Simulation summary

Task: estimate the SevenNet-0 (machine-learned potential) result for MgCd4HgSe6 in Cm.
Answer: heat of formation -0.66 eV/atom